DFT results

glassy InGaZnO₄, H atom (neighbours Zn at 1.57 Å (which has 3 O), In at 2.25 Å (6 O); nearest O at 2.48 and 2.67 Å) at an O vacancy holding one H (charge +1; as H on metal; the missing O was bonded to 1 In, 1 Ga and 2 Zn; nearest metals Ga at 2.0 Å, Zn at 2.2 Å, Zn at 2.4 Å, In at 3.0 Å and Ga at 3.1 Å) by DFT-r2SCAN (remark: such values missed their lab check, which had only other elements; a learned potential made the glass) -> C_Q(²H) 0.071 MHz, electric-field-gradient (EFG) asymmetry η 0.10